{"compound": "1st TS for Si-O cleavage with OH⁻(aq) as the etching species and the SiF3-OSi(OH)3 cluster standing in for SiO2", "system": "4 further explicit waters, etchant at 1 mol/L, associative path; at this point: Si-O forms", "method": "B3LYP-D4/C-PCM", "remark": "the vibrations don't confirm a saddle", "internuclear distance of the scissile Si–O bond to the leaving group [Å]": 1.576, "imaginary-mode frequency νi (magnitude) [cm-1]": 19, "d(Si–O) of the forming bond [Å]": 2.784, "angle between the incoming and leaving groups at the reaction center [degrees]": 81}
{"compound": "Si-O acid-hydrolysis TS2 of the SiO2 cluster model SiF3-OSi(OH)3 with H3O⁺ in water", "system": "no further explicit waters, etchant at 1 mol/L, associative path; at this point: Si-O breaks and H transfer", "method": "B3LYP-D4/C-PCM", "internuclear distance of the scissile Si–O bond to the leaving group [Å]": 2.151, "imaginary-mode frequency νi (magnitude) [cm-1]": 255}
{"compound": "the first transition state in the aqueous cleavage of the Si-O bond of Si-OH at a corner of the cage Si4O6, whose other corners bear H (a cluster model of SiO2) by HF2⁻", "system": "3 further explicit waters, etchant at 1 mol/L, associative path; at this point: Si-F forms", "method": "B3LYP-D4/C-PCM", "internuclear distance of the scissile Si–O bond to the leaving group [Å]": 1.620, "imaginary-mode frequency νi (magnitude) [cm-1]": 149, "d(Si–F) of the forming bond [Å]": 2.283, "angle between the incoming and leaving groups at the reaction center [degrees]": 78}
{"compound": "the second intermediate in the aqueous cleavage of the Si-O bond of Si(OH)3-OSiH3 (a cluster model of SiO2) by H3PO4", "system": "2 further explicit waters, etchant at 1 mol/L, associative path; at this point: adduct", "method": "B3LYP-D4/C-PCM", "remark": "a structure keeps a stray imaginary mode", "internuclear distance of the scissile Si–O bond to the leaving group [Å]": 1.960}